{"formula": "Ca1 In2 La1 Ni4", "sg": "Pmm2", "case": "neutral missing lanthanum atom, 32-atom host supercell", "xc": "r2SCAN", "average outward displacement of the defect's nearest neighbors [angstrom]": -0.201, "largest atomic shift in the host crystal [angstrom]": 0.328}
{"formula": "Bi2Sb4Se4Te5", "sg": "P1", "case": "neutral Sb vacancy (site 2 of 4), 30-atom cell", "xc": "r2SCAN+D3(BJ)", "average outward displacement of the defect's nearest neighbors [angstrom]": -0.016, "largest atomic shift in the host crystal [angstrom]": 0.212}
{"formula": "Al3 Co2 Pd1 Zr3", "sg": "P31m", "case": "neutral palladium antisite on the aluminum site, 27-atom host supercell", "xc": "r2SCAN", "average outward displacement of the defect's nearest neighbors [angstrom]": 0.024, "largest atomic shift in the host crystal [angstrom]": 0.194}
{"formula": "ordered Mg0.875Zn0.125O", "sg": "Cm", "case": "neutral missing oxygen atom (site 7 of 8), 32-atom host supercell", "xc": "HSE06", "average outward displacement of the defect's nearest neighbors [angstrom]": 0.007, "largest atomic shift in the host crystal [angstrom]": 0.039}
{"formula": "Mg3Ru", "sg": "I4/mmm", "case": "neutral Mg vacancy (site 3 of 3), 32-atom cell", "xc": "r2SCAN", "average outward displacement of the defect's nearest neighbors [angstrom]": -0.059, "largest atomic shift in the host crystal [angstrom]": 0.236}
{"formula": "Au1 Ca4 Ga3", "sg": "Pmm2", "case": "neutral missing calcium atom (next to 2 Au and 5 Ga), 32-atom host supercell", "xc": "r2SCAN", "average outward displacement of the defect's nearest neighbors [angstrom]": 0.019, "largest atomic shift in the host crystal [angstrom]": 0.200}
{"formula": "Al1 Ga3 In1 N5", "sg": "Imm2", "case": "neutral missing indium atom, 50-atom host supercell", "xc": "r2SCAN", "average outward displacement of the defect's nearest neighbors [angstrom]": 0.089, "largest atomic shift in the host crystal [angstrom]": 0.151}
{"formula": "In1 Sn3 Te4", "sg": "P4/mmm", "case": "neutral missing indium atom, 32-atom host supercell", "xc": "PBEsol", "average outward displacement of the defect's nearest neighbors [angstrom]": 0.074, "largest atomic shift in the host crystal [angstrom]": 0.129}